{"compound": "TaSi₄C₅", "space_group": "P3m1", "method": "DFT (LDA)", "remark": "doubtful: it includes the strain energy of another functional's geometry", "formation energy [eV per atom]": -0.09}
{"compound": "Co₂Al₂WTi", "space_group": "Imm2", "method": "DFT (r2SCAN)", "computed band gap [eV]": 0.00}
{"compound": "Ga₂CoMn", "space_group": "Fm3̄m", "method": "DFT (PBEsol)", "computed band gap [eV]": 0.00}
{"compound": "delta-ZrH₂", "method": "DFT (PBE)", "remark": "without LO-TO splitting", "highest zone-center phonon frequency [cm⁻¹]": 1211}